Crystal & Symmetry & Theory & Remark & Lowest optical phonon frequency at Γ (imaginary shown as negative) [cm-1] \\
\hline
C12H16Cl2AgN4O8 & P-1, #2 & rVV10 & - & 33.93 \\
Be4FePb intermetallic & F-43m, #216 & PET-OMat-S (machine-learned potential) & - & 160.3 \\
AsCaCu2Sb & P3m1, #156 & PET-OMat-S (machine-learned potential) & - & 61.69 \\
Hf8Ni & I4/mmm & MACE-MPA-0 (machine-learned potential) & - & -47.68 \\
Sc4FePd intermetallic & P4/mmm, #123 & PET-OMat-S (machine-learned potential) & - & 64.77 \\
Mo2Al3 intermetallic & I4/mmm, #139 & DFT-PBEsol & - & 140.5 \\
Nb3Hf2Ta3C8 (niobium hafnium tantalum carbide) & P2/m, #10 & DFT-r2SCAN & - & 90.56 \\
ZrV2N & Cmmm & DFT-PBEsol & - & 163.2 \\
Mg5Ag6Cd intermetallic & Immm, #71 & DFT-PBEsol & - & 29.01 \\
ScAgZnAl intermetallic & F-43m, #216 & DFT-HSE06 & - & 120.1 \\
HfPd4Sn3 intermetallic & R-3m, #166 & PET-OMAD-S (machine-learned potential) & - & 37.97 \\
VTaMoMn & P42/mmc & SevenNet-l3i5 (machine-learned potential) & - & 99.07 \\
MgCdCl2 (magnesium cadmium chloride) & C2/m, #12 & r2SCAN+rVV10 & - & 14.24 \\
CsVCl6 (cesium vanadium chloride) & C2/m, #12 & SevenNet-0 (machine-learned potential) & - & 32.65 \\
HgPbMn2Te4 (mercury lead manganese telluride) & C2/m, #12 & PET-OMat-S (machine-learned potential) & - & 33.87 \\
C26H26Cl2N2S3 & P-1, #2 & rVV10 & doubtful: the cell may not be fully relaxed & 13.46 \\